Ga2O3 (amorphous), O atom (bonded to 3 Ga; 3.88 Å from the defect) at an O vacancy holding two H (charge +2; as one H on metal and a hydroxyl; the missing O was bonded to 3 Ga; nearest metals Ga at 1.8 Å, Ga at 1.9 Å, Ga at 2.4 Å, Ga at 3.1 Å and Ga at 3.5 Å) / DFT-r2SCAN (remark: such values missed their lab check; a learned potential made the glass) / ¹⁷O quadrupole coupling C_Q (eQV_zz/h) 6.33 MHz / EFG asymmetry parameter η 0.11
InGaZnO4 (amorphous), O atom (bonded to 1 In and 2 Ga; 2.40 Å from the defect) at interstitial H (charge -1; as a hydroxyl; nearest metals Ga at 2.5 Å, Ga at 2.5 Å, Ga at 2.8 Å, Ga at 2.9 Å and In at 3.0 Å) / LAK on r²SCAN geometries (remark: such values missed their lab check; a learned potential made the glass; metals trap two of the electrons, and in HSE06 such forms are almost never as stable as charge +1; includes a lasting rearrangement of the glass) / ¹⁷O quadrupole coupling C_Q (eQV_zz/h) 5.79 MHz
amorphous In-Ga-Zn oxide (In:Ga:Zn = 2:2:1), O atom (bonded to 1 Ga and 2 Zn at 1.85 to 2.00 Å), defect-free, quenched sample 7 / HSE06 on r²SCAN geometries (remark: such values missed their lab check; a learned potential made the glass) / ¹⁷O quadrupole coupling C_Q (eQV_zz/h) 3.53 MHz
amorphous In-Ga oxide (In:Ga = 1:5), O atom (bonded to 3 Ga; to 1 In and 3 Ga without the defect; 3.00 Å from the defect) at an O vacancy holding one H (charge -1; as H on metal; the missing O was bonded to 3 Ga; nearest metals Ga at 1.8 Å, Ga at 1.9 Å, Ga at 2.2 Å, Ga at 3.3 Å and Ga at 3.9 Å) / LAK on r²SCAN geometries (remark: such values missed their lab check; a learned potential made the glass; metals trap two of the electrons, and in HSE06 such forms are almost never as stable as charge +1) / ¹⁷O quadrupole coupling C_Q (eQV_zz/h) -2.58 MHz
amorphous In-Ga-Zn-O (In:Ga:Zn = 3:1:1), O atom (bonded to 2 In and 1 Ga; 3.06 Å from the defect) at an O vacancy (charge +2; the missing O was bonded to 3 In; nearest metals In at 2.2 Å, In at 2.2 Å, In at 2.7 Å, In at 3.4 Å and In at 3.6 Å) / HSE06 on r²SCAN geometries (remark: such values missed their lab check; a learned potential made the glass; includes a lasting rearrangement of the glass) / ¹⁷O quadrupole coupling C_Q (eQV_zz/h) 5.39 MHz
amorphous In-Ga-Zn-O (In:Ga:Zn = 3:1:2), O atom (bonded to 3 In and 1 Zn at 2.00 to 2.33 Å), quenched sample no. 3, free of defects / r²SCAN with semicore states (remark: such values missed their lab check; a learned potential made the glass) / ¹⁷O quadrupole coupling C_Q (eQV_zz/h) -2.09 MHz
amorphous In-Ga-Zn-O (In:Ga:Zn = 4:1:1), O atom (bonded to 1 In, 1 Ga and 2 Zn at 1.93 to 2.13 Å), quenched sample no. 4, free of defects / DFT-r2SCAN (remark: such values missed their lab check; a learned potential made the glass) / ¹⁷O quadrupole coupling C_Q (eQV_zz/h) 2.32 MHz / EFG asymmetry parameter η 0.41
amorphous In-Ga-Zn-O (In:Ga:Zn = 1:1:4), O atom (bonded to 1 In and 2 Zn; 3.74 Å from the defect) at an O vacancy holding two H (charge +2; as one H on metal and a hydroxyl; the missing O was bonded to 1 In and 3 Zn; nearest metals Zn at 1.9 Å, Zn at 2.0 Å, Zn at 2.4 Å, In at 2.6 Å and Ga at 3.1 Å) / DFT-r2SCAN (remark: such values missed their lab check; a learned potential made the glass) / ¹⁷O quadrupole coupling C_Q (eQV_zz/h) 5.35 MHz / EFG asymmetry parameter η 0.53